When WMoTe4 (Pm) is calculated with PBE+D3(BJ), the electronic density of states near the Fermi level (within about 0.4 eV) is 0.333 states/eV per atom. We ran PBE on As substituting for Te in a sheet of HfSeTe (25% As) (remark: doubtful) and found that its electronic density of states near the Fermi level (within about 0.4 eV) is 0.262 states/eV per atom. We ran PBEsol on a substitutional Zn impurity at the Pd site (site 1 of 3) in Pt2Pd4Si3 (Amm2, No. 38) (1 in 16) and found that its electronic density of states near the Fermi level (within about 0.4 eV) is 0.167 states/eV per atom. We ran PBEsol on Fe2CoNiB4 (Pm, No. 6) and found that its electronic density of states near the Fermi level (within about 0.4 eV) is 0.564 states/eV per atom, its degree of spin polarisation around EF is -39.57 % and its maximum atom-resolved spin moment is 0.709 μB. We ran PBEsol on niggliite (PtSn) and found that its electronic density of states near the Fermi level (within about 0.4 eV) is 0.378 states/eV per atom. When a neutral Pt monovacancy in BaPtSi (P2_13, No. 198) (24-atom cell) is calculated with LDA, the electronic density of states near the Fermi level (within about 0.4 eV) is 0.346 states/eV per atom. We ran LDA on TiMoS4 (P-6m2, No. 187) and found that its electronic density of states near the Fermi level (within about 0.4 eV) is 0.228 states/eV per atom. When a substitutional Pd impurity at the Ni site in TiNiCu (I4mm, No. 107) (1 in 9) is calculated with PBE, the electronic density of states near the Fermi level (within about 0.4 eV) is 0.478 states/eV per atom. When GeSc2Se2Te2 (R3m, No. 160) is calculated with rVV10, the electronic density of states near the Fermi level (within about 0.4 eV) is 0.233 states/eV per atom. When a substitutional Bi impurity at the Cd site in ordered Mg0.5Cd0.5Te (P4/mmm, No. 123) (1 in 8) is calculated with PBE, the electronic density of states near the Fermi level (within about 0.4 eV) is 0.118 states/eV per atom. We ran PBE+U on ordered Zr0.5Ti0.5N (R-3m, No. 166) and found that its electronic density of states near the Fermi level (within about 0.4 eV) is 0.399 states/eV per atom. We ran PBEsol on Ta5NbC6 (C2/m) and found that its electronic density of states near the Fermi level (within about 0.4 eV) is 0.313 states/eV per atom. When TaNb2B2 (P4/mbm, No. 127) is calculated with PBE, the electronic density of states near the Fermi level (within about 0.4 eV) is 0.304 states/eV per atom and the enthalpy of mixing ΔH_mix from the P4/mbm end members Nb3B2 and Ta3B2 is -5.106 meV per atom. We ran WC on Ag substituting for Pt in orthorhombic PtSi (Pnma) (25% Ag) and found that its electronic density of states near the Fermi level (within about 0.4 eV) is 0.311 states/eV per atom. When a substitutional Bi impurity at the Nb site in NbWSe4 (P-3m1, No. 164) (25% Bi) is calculated with rev-vdW-DF2, the electronic density of states near the Fermi level (within about 0.4 eV) is 0.409 states/eV per atom. We ran PBEsol on a neutral Ti vacancy in Ni2TiAl (Fm-3m) (32-atom cell) and found that its electronic density of states near the Fermi level (within about 0.4 eV) is 0.770 states/eV per atom.